AgCaSbTe3 in P2_1/m, Ca vacancy (V(Ca)), in the growth that favours it most / r2SCAN+rVV10 with HSE06 band edges / midgap formation energy -0.33 eV